Calculated properties

PBEsol gives the band of the Mo-Cl stretch of Cl bonded to Mo (mixed with the motion of the slab's own bonds; one mode per cell) at the reacting site after the step MoO2Cl2 → MoO2Cl* + Cl* on bare AlN(10-10) (0.9 nm² supercell) (remark: the product may have lower forms) a mean length of the stretching bonds of 2.269 Å. r2SCAN+rVV10 predicts that the band of the antisymmetric Mo-F stretch of F bonded to Mo (4 modes per cell) at the reacting site before the step O-MoF5* + H2O → O-MoF4(OH)* + HF (earlier: MoF6 binds at O-H and loses F as HF) on (0001)-oriented α-Al2O3 with a hydroxylated surface (15.3 bridging OH sites/nm²) (1.4 nm² supercell) has a mean length of the stretching bonds of 1.882 Å and a Cartesian force constant between the bond's two atoms (along the bond) of 18.7 eV/Å². r2SCAN+rVV10 gives the band of the symmetric Si-O stretch of O bonded to two Si (mixed with the symmetric Si-C stretch of CH3 bonded to Si; motion of the slab's own bonds; one mode per cell) at the reacting site after the step O-H* + SiMe3(NMe2) → O-SiMe3* + HNMe2 on Si(100)-2×1 saturated with one OH and one H per dimer (OH groups aligned on one side of the row) (1.2 nm² supercell) (remark: the product may have lower forms) a mean length of the stretching bonds of 1.650 Å, a Cartesian force constant between the bond's two atoms (along the bond) of 22.7 eV/Å² and a share of the named motion in the band of 45 %. rev-vdW-DF2 gives the band of the symmetric N-H stretch of weakly hydrogen-bonded NH2 bonded to Si (3 modes per cell) at the reacting site before the step N-H* + Si(nPr)Cl3 → N-Si(nPr)Cl2* + HCl on β-Si3N4(0001) with 6.0 NH2/nm² and 6.0 NH/nm² (1.5 nm² supercell) a mean length of the stretching bonds of 1.021 Å. rev-vdW-DF2 predicts that the band of the C-C stretch of CH bonded to two C and Hf (mixed with the bend of CH bonded to two C and Hf; the highest in wavenumber of 3 such; 2 modes per cell) at the reacting site after the step O-H* + Hf(MeCp)2Me(OMe) → O-Hf(MeCp)2(OMe)* + CH4 on SiO2(101) (α-cristobalite, 4.9 single silanols/nm²) (1.6 nm² supercell) (remark: the product may have lower forms) has a mean length of the stretching bonds of 1.421 Å. PBEsol gives the band of the symmetric Ge-H stretch of GeH3 bonded to Ge (one mode per cell) at the reacting site before the step GeH3* → GeH* + H2(g) (at two bonded surface atoms (Ge-GeH3 and Ge-H)) on Ge(110) slab with H atoms on the remaining surface sites (1.4 nm² supercell) a mean length of the stretching bonds of 1.539 Å. rev-vdW-DF2 gives the band of the antisymmetric Ge-H stretch of GeH3 bonded to Si (one mode per cell) at the reacting site after the step GeH4(g) → GeH3* + H* (at the two atoms of one dimer (bare Si and bare Si)) on clean Si0.5Ge0.5(001)-2×1 (2.5 nm² supercell) (remark: the product may have lower forms) a mean length of the stretching bonds of 1.542 Å. r2SCAN+rVV10 predicts that the band of the C-C stretch of CH bonded to two C (the 2nd highest in wavenumber of 3 such; one mode per cell) at the reacting site after the step OH* + aniline → NHPh* + H2O on OH-covered monoclinic HfO2(-111) (2.3 terminal OH nm⁻², 2.3 bridging OH nm⁻²) (1.3 nm² supercell) (remark: the product may have lower forms) has a mean length of the stretching bonds of 1.397 Å and a Cartesian force constant between the bond's two atoms (along the bond) of 31.1 eV/Å².